Calculated properties

With MACE-MPA-0 (machine-learned potential), we obtain for CaFeCoP2 (I-4m2) a Hill shear modulus of 55.35 GPa, an E_VRH of 119.5 GPa, a single-crystal elastic constant C11 of 221.6 GPa, a single-crystal elastic constant C12 of 35.82 GPa, a single-crystal elastic constant C13 of 19.60 GPa and a single-crystal elastic constant C33 of 26.18 GPa.